Calculated properties

Within HSE06 hybrid DFT, Ge1 Hg10 S8 Se4 Tc1 (#1) is found to have a calculated VBM–CBM gap of 0.61 eV. B1 C1 Na1 (#187) was studied in QSGW with the vertex, where its fundamental gap from vertex-corrected quasiparticle self-consistent GW equals 1.42 eV and its vertex-corrected QSGW direct band gap equals 1.42 eV. Ni9CdInSnN3 (P3m1) was studied in r2SCAN meta-GGA, where its formation energy per atom equals -0.11 eV/atom. Within HSE06+D3, Ca1 Cd1 H1 In1 O1 S3 (#156) is found to have a calculated VBM–CBM gap of 1.52 eV. ordered Sr₀.₇₅Ca₀.₂₅Bi₃ (#229) was studied in r²SCAN+rVV10, where its K0 equals 49 GPa. the Al3 Mo8 N16(0001) surface (#166) was studied in r2SCAN meta-GGA, where its E_surf equals 1.62 J/m². α-PtO2 (P-3m1) was studied in HSE06 hybrid DFT, where its calculated smallest valence-to-conduction band separation at the same k-point equals 3.62 eV. Within r2SCAN meta-GGA, Ag1 Cs1 Hf1 Te3 (#63) is found to have a total magnetic moment per atom of 0.00 μ_B/atom.